Calculated properties

At the r²SCAN level, the S vacancy paired with a Se-for-S substitution (V_S–Se_S) in 2H-molybdenum disulfide [P63/mmc, No. 194] (2H polytype, at the measured lattice, charge 0, atom: Mo with 4 S at 2.36 to 2.39 Å and 1 Se at 2.51 Å, 2.4 Å from the defect) shows a ground-state Bader charge of Mo of 1.02 e and a defect-induced change in the Bader charge on molybdenum of -0.22 e.

At the r²SCAN level, a Mo atom (bonded to 3 O at 2.18 to 2.40 Å and 7 Mo at 2.63 to 3.29 Å; 3.1 Å from the defect's centre; in the electrode's outer plane) at La on Mo's site (0.6 Å outside the electrode's outer plane) in a stack of metal-insulator-metal stack (amorphous Al2O3, Mo(110) electrodes, O excess of 6.2 atoms/nm²) (remark: one small model of the interface; the stack has a lower, rebuilt form) shows a ground-state Bader charge of Mo of 0.51 e.

According to r²SCAN, a single interstitial Mo atom in a-TeO2 (q = +5, ensemble mean over amorphous models, lowest-energy site in each) (remark: a learned potential made the glass) has a Bader charge on the Mo atom of 2.59 e and a total magnetic moment of 1 μB.

At the r²SCAN level, a Mo-for-In substitution paired with an Al-for-In substitution (Mo_In–Al_In) in bixbyite indium oxide [Ia-3, No. 206] (charge +3, on the In site with 6 O at 2.18 Å and the In site with 6 O at 2.13 to 2.23 Å, atom: Mo with 6 O at 1.82 to 2.18 Å, part of the defect) shows a ground-state Bader charge of Mo of 2.78 e.

According to r²SCAN, a Mo-for-Ir substitution (Mo_Ir) in IrSi (iridium monosilicide) [Pnma, No. 62] has a Bader charge on Mo of 0.62 e, a Mo magnetic moment of 0.66 μB, a defect relaxation volume of 2.5 Å³, a minimum Mo-Si distance of 2.50 Å and a minimum Mo-Ir distance of 2.75 Å.

According to r²SCAN, a Mo-for-Si substitution (Mo_Si) in ZrSi2 (zirconium disilicide) [Cmcm, No. 63] (lowest-energy inequivalent site) has a Bader charge on Mo of -0.13 e, a Mo magnetic moment of 0 μB, a defect relaxation volume of 5.7 Å³, a minimum Mo-Si distance of 2.63 Å and a minimum Mo-Zr distance of 2.75 Å.

At the r²SCAN level, a single interstitial Mo atom in a-La2Si2O7 (q = +1, ensemble mean over amorphous models, lowest-energy site in each) (remark: a learned potential made the glass) shows a Bader charge on the Mo atom of 0.96 e and a total magnetic moment of 3 μB.

At the r²SCAN level, Mo_i diffusion in Nb4N3 [I4/mmm, No. 139] shows a QTAIM charge of Mo in the ground-state configuration of -0.05 e, a local magnetic moment on Mo in the most stable configuration of 0 μB, a relaxation volume in the lowest-energy state of 18.5 Å³, a shortest Mo-N distance in the lowest-energy state of 2.28 Å and a shortest Mo-Nb distance in the lowest-energy state of 2.34 Å.